Formula & System & Functional & Remark & Initial-state O 1s core-level binding energy shift relative to the O average in the defect-free film [eV] & Initial-state O 1s core-level binding energy shift relative to the same atom in the defect-free structure [eV] \\
\hline
amorphous InGaZnO4 of low density (4.75 g/cm³) & O atom (bonded to 2 In and 2 Zn; 2.64 Å from the defect) at an O vacancy holding one H (charge +1; as H on metal; the missing O was bonded to 3 In; nearest metals In at 1.9 Å, In at 2.1 Å, In at 2.1 Å, Zn at 3.2 Å and Zn at 3.4 Å) & r2SCAN & not checked against measurements; a learned potential made the glass; without the cell's charged background, about 0.2 eV higher per unit of positive charge; with the core hole its sign may differ & -0.10 & 0.20 \\